Computed values

formula; case; theory; remark; shift of the vacuum level from the unmodified surface, relative to the potential deep in the slab [eV]
H-terminated Si(111) (one H per top Si atom) with 5.2 HCl per nm² adsorbed; A = 1.15 nm² per surface cell; r2SCAN+rVV10; "a rebuilt layer, which a real surface needn't reach; this method missed its lab check on level shifts"; 0.63
β-Si3N4(0001) with surface densities of 6.0 nm⁻² NH2 and 6.0 nm⁻² NH, following replacement of 0.7 nm⁻² NH2 with Br; A = 1.50 nm² per surface cell; RPBE//r2SCAN+rVV10; -; 0.32
α-Al2O3(0001) (initially bare) after replacement of 0.7 O/nm² with 2 Cl per O; A = 1.37 nm² per surface cell; HSE06//r2SCAN+rVV10; -; 1.28
hydroxylated monoclinic ZrO2(-111), with 4.5 bridging OH per nm², after replacing 3.0 OH per nm² by Cl; 1.33 nm² cell; rev-vdW-DF2//r2SCAN+rVV10; -; 1.01
bare HfO2(001) (monoclinic, rearranged, 2.8 HCl adsorbed per nm²); A = 1.05 nm² per surface cell; r2SCAN+rVV10; -; 0.09
rearranged form of α-cristobalite SiO2(101) with NH2, after replacing 3.7 NH2 per nm² by Cl; A = 1.63 nm² per surface cell; rev-vdW-DF2//r2SCAN+rVV10; the surface is metastable, as it has a lower form; 1.67
Cl-substituted hydroxylated MgO(111) (13.1 bridging OH/nm² before substitution, 9.8 OH/nm² replaced); A = 0.92 nm² per surface cell; HSE06//r2SCAN+rVV10; "a rebuilt layer, which a real surface needn't reach; this coverage is unstable against its neighbours, or a lower structure was missed"; 4.33
originally adsorbate-free Ge(100) with buckled dimer rows in p(2×2) order, with 0.8 HBr nm⁻² added by adsorption; A = 1.28 nm² per surface cell; r2SCAN+rVV10; this method missed its lab check on level shifts; 0.24